At the DFT (PBEsol) level, one Nb adatom on pseudomorphic 2 ML Nb/Ta(110) (remark: not checked against measurements; functionals disagree on its spin; the added element's arrangement is assumed) shows an activation energy for adatom hopping along the easiest direction of 0.260 eV.